DFT results

| compound | symmetry | system | functional | remark | result |
|---|---|---|---|---|---|
| diffusion of the pair of substitutional Ni and a vacancy on Cu sites along the (112)[1-10] symmetric tilt grain boundary in θ-CuAl2 | - | - | RPBE | not checked against measurements; a path might leave an antisite behind; a lower path may exist | energy barrier to migration along [11̄0] 2.15 eV; energy barrier to migration along [111̄] 2.15 eV; lowest-direction migration energy relative to bulk 0.88 eV; migration barrier in the easiest direction minus the bulk's, plus the segregation energy -0.02 eV |
| AlTi₂N | P6₃/mmc | palladium diffusing by the vacancy mechanism, substitutional on the Al site, paired with V_Al | r²SCAN | not checked against measurements; activation energies built on it missed their lab check | barrier to migration parallel to the (001) plane 0.84 eV; E_saddle,max (solute hops) − E_min (solute–vacancy pair) 0.76 eV |
| diffusion of the interstitial C along the coincidence interface of tetragonal MoSi2(110) with N-terminated WC-type TaN(0001) | - | commensurate 4:9 interface supercell, rotated 0.1°, TaN strained 2.8%/2.5% | GGA-PBEsol | the same calculation in r2SCAN missed its lab check; an idealized interface; metastable, as the host can rebuild around the defect; some host atoms leave their sites in the lowest form | energy barrier to migration along [1̄11] 1.59 eV; migration energy in the plane, orthogonal to [1̄11] 1.59 eV; lowest-direction migration energy relative to bulk 1.18 eV; migration barrier in the easiest direction minus the bulk's, plus the segregation energy -2.00 eV |
| ditungsten carbide | P3̄1m | yttrium diffusing by the vacancy mechanism, substitutional on the W site, paired with V_W | r²SCAN | not checked against measurements; activation energies built on it missed their lab check | activation energy for migration in the [001] direction 3.28 eV; upper bound on the barrier to 3D long-range migration, Em 3.56 eV; E_saddle,max (solute hops) − E_min (solute–vacancy pair) 1.76 eV |